Simulation summary

Within r2SCAN, interstitial Pt in 4H-SiC (P63mc) (4H polytype, charge -2) (remark: such values missed their lab check) is found to have an initial-state C 1s binding-energy shift from the perfect crystal (one atom 2.0 Å from the defect's centre, the lower in value of 2 sorts there) of -1.52 eV, an initial-state C 1s binding-energy shift from the perfect crystal (one atom 2.0 Å from the defect's centre, the higher in value of 2 sorts there) of -1.16 eV, an initial-state C 1s binding-energy shift from the perfect crystal (one atom 2.4 Å from the defect's centre) of -0.39 eV, an initial-state C 1s binding-energy shift from the perfect crystal (one atom 2.8 Å from the defect's centre) of -0.53 eV, an initial-state C 1s binding-energy shift from the perfect crystal (one atom 3.0 Å from the defect's centre) of -0.86 eV and an initial-state C 1s binding-energy shift from the perfect crystal (one atom 3.3 Å from the defect's centre, the lower in value of 2 sorts there) of -0.98 eV.